formula & symmetry & system & theory & bond length r(H–S) in the defect centre [angstrom] \\
\hline
2H-tungsten(IV) sulfide & P6_3/mmc, No. 194 & vacancy–hydrogen defect pair (V_{W}–H_{i}), 2H phase, experimental lattice parameters, 0 charge state, Cs symmetry & DFT-HSE06 & 1.350 \\